Computed values

r2SCAN with HSE06 band edges predicts that MnNb/Al2O3 (remark: a learned potential made the glass; doubtful) has a φBp of 4.453 eV.

r2SCAN+rVV10 gives Pnma Sb2Se3(100) on Pnma YScO3(001) a work of separation of 0.63 J/m2, a closest atomic contact across the interface of 2.11 Å and an interface dipole potential step ΔV of 0.35 eV.